Simulation summary

Task: estimate the r2SCAN ΔSCF on r2SCAN+rVV10 geometries result for a C atom (in CH3; bonded to 3 H, and to Si of the surface) of reacted Pt(MeCp)Me3 (split into C8H13Pt (on Ge and Si) and CH3 (on Si)) on bare Si0.5Ge0.5(100), with buckled dimers (p(2×2)) (coverage 0.82 per nm²) (remark: not checked against measurements; one random arrangement of the alloy; other products may be lower).
Answer: core-level C 1s binding-energy shift (relative to C bonded to 3 H and Pt in gaseous Pt(MeCp)Me3) -0.45 eV, initial-state part of the C 1s shift (relative to C bonded to 3 H and Pt in gaseous Pt(MeCp)Me3) 1.02 eV and final-state (screening) part of the C 1s shift (relative to C bonded to 3 H and Pt in gaseous Pt(MeCp)Me3) -1.47 eV

Task: estimate the DD-PBE0 on HSE06 geometries result for a pair made of indium substituting for tin and gallium substituting for tin (InSn–GaSn) in rutile tin dioxide (charge -1, spin 1/2, about Cs symmetry, nucleus: Sn with 6 O at 2.05 to 2.09 Å, 3.61 Å from the atom with the most spin) (remark: the isotropic part lacks core polarization).
Answer: a_iso(¹¹⁹Sn) 16.3 MHz and A_dip(¹¹⁹Sn) (A∥ = A_iso + 2A_dip) -0.46 MHz

Task: estimate the r2SCAN result for Zr_i in amorphous WSi₂ (starting positions at the largest voids, after relaxation, mean over sites) (remark: not checked against measurements; a learned potential made the glass; the glass settled further at some sites).
Answer: solution energy relative to bulk Zr -1.23 eV

Task: estimate the rev-vdW-DF2//r2SCAN+rVV10 result for ZrCp(NMe2)3 adsorbed on hydroxylated bixbyite In2O3(111), with 3.4 bridging OH per nm² (non-dissociative adsorption, θ = 0.56 nm⁻²) (remark: not checked against measurements; a bond of the surface opens).
Answer: adsorption energy E_ads (negative = exothermic) -1.09 eV

Task: estimate the HSE06 ΔSCF on r2SCAN+rVV10 geometries result for an O atom (bonded to C; one of 4 alike) of intact adsorbed Mo(CO)6 on bare anatase TiO2(101) (coverage 0.86 per nm²) (remark: its lab check passed, but had no case like this).
Answer: BE(O 1s) relative to E_vac of the surface prior to adsorption (single-line experimental calibration) 539.57 eV and O 1s core-level shift with respect to the substrate line 3.93 eV

Task: estimate the r2SCAN+rVV10 result for the reaction Be (adatom) + Ga (top layer) → Be (top layer) + Ga (adatom) (an adatom's exchange into the top layer) on clean GaP(110) surface (lateral cell area of 1.25 nm²) (remark: not checked against measurements).
Answer: ΔE_rxn -1.28 eV

Task: estimate the ωB97M-V with measured sublimation enthalpies result for the reaction Cu(acac)2(g) + N2H4(g) → Cu(s) + 4/3 Hacac(g) + 2/3 CH3CCH(g) + 2/3 CH2CO(g) + NHNH(g) + 2/3 H2O(g) (Hacac: acetylacetone (enol), acac: acetylacetonate) (remark: this method missed its lab check).
Answer: 298 K reaction enthalpy 2.29 eV

Task: estimate the harmonic transition-state theory on rev-vdW-DF2 result for MoO₂Br₂* dissociation to MoO₂Br* + Br* on B/Mo(321) with 16.2 B atoms/nm² (lateral cell area: 1.11 nm²) (remark: this method missed its lab check on clean surfaces' barriers; it may split as it lands; the search may have missed a lower arrangement of the layer; may be too fast, as any rise to the separated fragments isn't counted).
Answer: lg(k_fwd/s⁻¹) at 200 °C 9.5, lg(k_fwd/s⁻¹) at 300 °C 10.0 and lg(k_fwd/s⁻¹) at 400 °C 10.4

Task: estimate the HSE06 result for a pair made of tantalum substituting for hafnium and nitrogen substituting for oxygen (TaHf–NO) in monoclinic hafnia (lowest formation energy configuration for each q) (remark: the supercell may bias an open shell's anisotropy; not checked against measurements).
Answer: dΔE_f/dε for (001) in-plane biaxial strain (positive in tension), q = -1, ε_F = 0 at the VBM -29 meV/% and slope of defect formation energy vs. tensile strain, uniaxial stress along [100], charge -1, Fermi level at the valence band edge -49 meV/%

Task: estimate the LAK on r2SCAN geometries result for a Zn atom (bonded to 4 O; 2.48 Å from the defect) at interstitial H (charge +1; as a hydroxyl; nearest metals Zn at 2.5 Å, In at 2.6 Å, In at 2.6 Å, Zn at 2.7 Å and In at 2.8 Å) in amorphous In-Zn oxide (In:Zn = 2:1) (remark: such values missed their lab check; a learned potential made the glass).
Answer: ⁶⁷Zn NQCC (C_Q) 23.7 MHz

Task: estimate the RPBE result for an O dangling bond (one Al back-bond) near the a-Al₂O₃/1L-WSe₂ interface (1.1 Å into the amorphous Al2O3 from interface 2, total charge 0, reaction: O-H + H′2 → O-H′ + HH′) (remark: one path at one site in one model; not checked against measurements).
Answer: ΔE‡ (forward) 1.83 eV, activation energy for the reverse reaction, E_a,r 1.82 eV and ΔE_rxn 0.01 eV

Q: What does r2SCAN with HSE06 band edges give for cobalt substituting for scandium (CoSc) in bixbyite scandia (site 8a, first shell 6 × O at 2.12 Å on average, in the dopant's best-case growth limit, with Co at -1.77 eV and Sc at -8.01 eV versus their elemental reference phases) (remark: not checked against measurements)?
A: The energy of formation for net charge +2 with the electron chemical potential at the VBM is -1.30 eV, the energy of formation for net charge +1 with the electron chemical potential at the VBM is -0.68 eV, the energy of formation for net charge 0 with the electron chemical potential at the VBM is 0.89 eV, the energy of formation for net charge -1 with the electron chemical potential at the VBM is 3.52 eV, the energy of formation for net charge -2 with the electron chemical potential at the VBM is 8.44 eV and the formation energy with the Fermi level at midgap is 0.67 eV.

Q: What does DD-r2SCAN give for a pair made of an oxygen monovacancy and nitrogen substituting for oxygen (VO–NO) in β-gallium(III) oxide [C2/m] (on O bonded to 3 Ga at 1.91 Å on average and O bonded to 4 Ga at 2.01 Å on average, magnetization 0 μB per cell at charge +1 and 1 μB per cell at charge 0, not the lowest-energy form at charge +1) (remark: one charge is never the lowest (negative U))?
A: The (+/0) CTL above the VBM is 4.18 eV and the (+/0) CTL below the CBM is 1.36 eV.

Task: estimate the transition-state theory on r2SCAN+rVV10 result for the reaction H2S(g) → SH* + H* (dissociative adsorption; SH goes to the Ga atom and H to the Sb atom) at two bonded surface atoms (bare Ga and bare Sb) on clean GaSb(110) surface (lateral cell area of 1.58 nm²) (remark: this method missed its lab check on barriers).
Answer: common logarithm of the barrier-crossing frequency per free site, in s⁻¹, from the gas at 1 Torr and 400 °C 0.3, common logarithm of the barrier-crossing frequency per free site, in s⁻¹, from the gas at 1 Torr and 550 °C 0.7, common logarithm of the barrier-crossing frequency per free site, in s⁻¹, from the gas at 1 Torr and 700 °C 1.0, log10 of the surface reaction rate constant in s⁻¹, starting from the adsorbed state, at 400 °C 5.5, log10 of the surface reaction rate constant in s⁻¹, starting from the adsorbed state, at 550 °C 6.9 and log10 of the surface reaction rate constant in s⁻¹, starting from the adsorbed state, at 700 °C 7.8

Task: estimate the PBEsol on HSE06 geometries result for Ca on Al's site next to Si on Al's site in alpha-Al2O3 [R-3c] (charge +2, spin 1, about C1 symmetry, nucleus: O with 3 Al at 1.86 to 1.94 Å, 1 O at 2.13 Å and 1 Ca at 2.14 Å, 5.82 Å from the atom with the most spin).
Answer: Fermi contact hyperfine coupling a_iso of ¹⁷O -22.6 MHz, anisotropic ¹⁷O hyperfine coupling constant b (A∥ = a + 2b) -29.6 MHz, e²qQ/h for ¹⁷O -4.96 MHz and ∫(ρ↑ − ρ↓) dV over the atom's Voronoi cell 0.367 electrons

Task: estimate the HSE06 result for Si on Hf's site with added H near the interface of amorphous HfO2 on amorphous InGaZnO4 (2.6 Å into the amorphous HfO2 from interface 1) (remark: one site in one model; includes a wider rearrangement of the stack; involves a charge at which the stack's own anions bond to each other; its depth differs with its charge; this method missed its lab check).
Answer: E(+3/+1) − E_V, with E_V of amorphous InGaZnO₄ 1.58 eV

Q: What does r2SCAN on HSE06 geometries give for a pair made of substitutional selenium and substitutional gold (SeSi–AuSi) in silicon (Si) (charge +2, spin 1/2, about Cs symmetry, nucleus: Au with 3 Si at 2.41 to 2.43 Å and 1 Se at 2.71 Å, part of the defect, 2.41 Å from the atom with the most spin) (remark: transition-metal guests' couplings missed their lab check)?
A: The isotropic hyperfine parameter a for ¹⁹⁷Au is -50.8 MHz and the ¹⁹⁷Au anisotropic hyperfine coupling b (A_∥ = a + 2b) is 17.2 MHz.

Q: What does G0W0@ωB97X-D3(BJ)//ωB97X-D3(BJ) give for gaseous Si(OH) (name: hydroxosilicon) (remark: not checked against measurements)?
A: The electron binding energy of occupied level 1, numbered downward from the highest with degenerate levels taken together is 7.1 eV, the electron binding energy of occupied level 2, numbered downward from the highest with degenerate levels taken together is 11.2 eV, the electron binding energy of occupied level 3, numbered downward from the highest with degenerate levels taken together is 12.0 eV, the electron binding energy of occupied level 4, numbered downward from the highest with degenerate levels taken together is 13.3 eV, the electron binding energy of occupied level 5, numbered downward from the highest with degenerate levels taken together is 14.5 eV and the electron binding energy of occupied level 6, numbered downward from the highest with degenerate levels taken together is 15.0 eV.

Task: estimate the r2SCAN with semicore states result for an O atom (bonded to 4 Zn at 1.95 to 2.09 Å) in amorphous oxide of Ga and Zn in the atomic ratio 1:5 (pristine, quenched model 3) (remark: such values missed their lab check; a learned potential made the glass).
Answer: nuclear quadrupole coupling constant C_Q of ¹⁷O 3.01 MHz

Task: estimate the HSE06 on r2SCAN geometries result for an In atom (bonded to 5 O and 1 H; to 6 O without the defect; 1.91 Å from the defect) at an O vacancy with one H 6.8 Å away (charge +1; as H on metal; the missing O was bonded to 2 In, 1 Ga and 1 Zn; the metals nearest to the vacant site are Zn at 1.9 Å, In at 1.9 Å, Ga at 2.3 Å, In at 2.5 Å and In at 3.4 Å) in amorphous In-Ga-Zn oxide (In:Ga:Zn = 3:2:1) (remark: such values missed their lab check, which had only other elements; a learned potential made the glass; includes a lasting rearrangement of the glass).
Answer: C_Q(¹¹⁵In) -125 MHz

Q: What does PBEsol on HSE06 geometries give for a boron-on-nitrogen antisite (BN) in h-boron nitride [P6₃/mmc] (at the measured lattice, charge +1, spin 1/2, about C1 symmetry, nucleus: N with 3 B at 1.44 to 1.47 Å, 2.56 Å from the atom with the most spin) (remark: the state is in doubt)?
A: The isotropic ¹⁴N hfcc is 12.0 MHz, the ¹⁴N anisotropic hyperfine constant b (A∥ = a + 2b) is 3.50 MHz, the quadrupolar coupling constant C_Q for nitrogen-14 is -0.22 MHz and the ∫(ρ↑ − ρ↓) dV over the atom's Voronoi cell is 0.057 electrons.

Q: What does r2SCAN with HSE06 band edges give for niobium substituting for aluminum (NbAl) in ordered In₀.₂₅Al₀.₇₅As [P4̄3m] (alloy with ordered site occupancies) (remark: such peaks were too low in GaN)?
A: The vertical emission energy for radiative electron capture by the +1 state is 1.23 eV.

Q: What does r2SCAN ΔSCF give for F on O's site next to Si on Ge's site in alpha-quartz GeO2 [P3121] (charge +1, atom: F with 1 Si at 1.59 Å, part of the defect) (remark: such values missed their lab check, which had only other elements)?
A: The F 1s BE shift referenced to the fluorine-on-oxygen defect with charge +1 is -1.38 eV, the initial-state component of the F 1s XPS chemical shift, referenced to fluorine substituting for oxygen in the +1 charge state is -2.27 eV and the final-state contribution to the F 1s core-level shift relative to F on the O site in charge state +1 is 0.89 eV.

Q: What does PBEsol + harmonic transition-state theory on rescaled r2SCAN geometries and vibrations give for interstitial boron (Bᵢ) diffusion in Ta₂AlC (tantalum aluminum carbide) [P6₃/mmc] (B on the C site with that atom kicked out in the ground state, along the fastest diffusion direction, in the (001) plane) (remark: not checked against measurements; the lowest interstitial has a host atom off its site, which may take a high barrier to reach; in the undisturbed crystal it would dissolve less, bind to vacancies more strongly and perhaps move faster; most of the impurity would be trapped at vacancies, so a measured diffusivity would be lower; reaching this path from the most stable site may cost more)?
A: The log10 of the diffusion coefficient in m²/s at 100 °C is -21.2, the log10 of the diffusion coefficient in m²/s at 400 °C is -14.7, the log10 of the diffusion coefficient in m²/s at 800 °C is -11.7, the apparent activation energy of the diffusion coefficient at 400 °C is 1.08 eV and the log₁₀ of the diffusivity prefactor in m²/s at 400 °C is -6.7.

Task: estimate the r2SCAN+rVV10//rev-vdW-DF2 result for the reaction NH3* → NH2* + H* on Al/Cu-terminated η2-CuAl(001) (axes b < c < a) (remark: the same calculation in rev-vdW-DF2 missed its lab check).
Answer: forward barrier E_a,fwd, referenced to the adsorbed reactant 1.20 eV and E_TS relative to the gas-phase reactant -0.05 eV

Task: estimate the r2SCAN+rVV10 result for a shorted capacitor of wurtzite Al0.67Sc0.33N (0001) between Mo(110) electrodes (8 cation planes thick, ordered alloy with zigzag chains of the rarer cation, bcc Mo strained to fit the film, single domain, with Ga in place of all the outermost cations at its top interface, polarized toward the top interface) (remark: not checked against measurements).
Answer: change in conduction band offset at the top electrode relative to the stoichiometric interface 0.62 eV

Q: What does r2SCAN with semicore states give for a Zn atom (bonded to 5 O at 1.99 to 2.19 Å) in amorphous oxide with a metal composition of In:Ga:Zn = 5:1:3 (pristine, quenched model 6) (remark: such values missed their lab check; a learned potential made the glass)?
A: The ⁶⁷Zn NQCC (C_Q) is 17.2 MHz.

Task: estimate the harmonic transition-state theory on RPBE//rev-vdW-DF2 result for the reaction chd* → cyclo[CH2CHCHCHCHCH]* + H* on Rh(111) precovered with 1.9 (EtCp) per nm² (1.57 nm² cell, chd: 1,3-cyclohexadiene) (remark: any barrier to entering the layer is left out; may be too fast, as any rise to the separated fragments isn't counted).
Answer: log10 of the reactive sticking coefficient at 300 °C, neglecting site blocking by the layer -6.6

Q: What does ωB97X-D3(BJ) give for the vapor-phase conversion of Ir(CH₂CHCH₂)(CO)₃ into Ir(CH₂CHCH₂)(NH₂)₂(CO)₃ via N₂H₄ oxidative addition?
A: The distance between the formerly bonded N atoms in the product is 2.78 Å, the Mayer index of the scissile N–N bond after cleavage, in the product is 0.00, the length of the shorter newly formed Ir–N bond in the product is 2.06 Å, the Mayer BO of the shorter new Ir-N bond in the product is 0.90, the longer new Ir-N bond length in the product is 2.07 Å and the Ir-N Mayer bond order of the longer new bond in the product is 0.81.

Q: What does harmonic transition-state theory on RPBE//rev-vdW-DF2 give for the reaction SiH3CH3* → SiH2CH3* + H* on Si-terminated tetragonal WSi2(112) precovered with 18.5 W per nm² (1.24 nm² cell) (remark: the barrier may be far too high, as the path may not begin at the reactant's lowest pose; the layer is metastable; the barrier may be far too high, as the top wasn't joined to the reactant; no saddle, as the path falls straight to the products)?
A: The log10 of the reactive sticking coefficient at 300 °C is 0.0.

Task: estimate the r2SCAN+rVV10//rev-vdW-DF2 result for the reaction Ni(acac)2* → Ni(acac)* + acac* on Ni/Si-terminated NiSi(111) precovered with 5.2 Cl per nm² (1.54 nm² cell, acac: acetylacetonate) (remark: the same calculation in rev-vdW-DF2 missed its lab check on clean surfaces' barriers; the layer rearranges into a higher form than its reference, and a lower one may exist; the search may have missed a lower arrangement of the layer; a lower path may have been missed; the saddle is mainly another motion than the bond's breaking; DFT didn't follow the whole path).
Answer: forward barrier E_a,fwd, referenced to the adsorbed reactant 0.42 eV

Task: estimate the r2SCAN molecular dynamics result for the recoil ejection of Al from the surface of clean AlN(101̄0) (Al knocked outward at 0° to the surface normal, starting 0.76 Å below the highest atom, 4 Al-N bonds to the substrate, 0.93 nm² supercell at 0 K) (remark: not checked against measurements).
Answer: estimated asymptotic outward kinetic energy of Al for an initial recoil energy of 17.92 eV 0.81 eV and estimated asymptotic outward kinetic energy of Al for an initial recoil energy of 19.72 eV 2.90 eV